## dried amorphous SiO2, with strained, exposed Si and 1.4 free OH per nm², C atom (in C2H6N; bonded to 3 H and N; one of 2 alike) of reacted Mo(NMe2)4 (split into C6H18MoN3 (on O) and C2H6N (on Si)), coverage 0.69 per nm²
r2SCAN ΔSCF on r2SCAN+rVV10 geometries results
remark: not checked against measurements; one small patch, and a learned potential made the glass; the surface is metastable, as it has a lower form; other products may be lower
core-level C 1s binding-energy shift (relative to C bonded to 3 H and N in gaseous Mo(NMe2)4): 0.39 eV
initial-state part of the C 1s shift (relative to C bonded to 3 H and N in gaseous Mo(NMe2)4): 0.76 eV
final-state (screening) part of the C 1s shift (relative to C bonded to 3 H and N in gaseous Mo(NMe2)4): -0.37 eV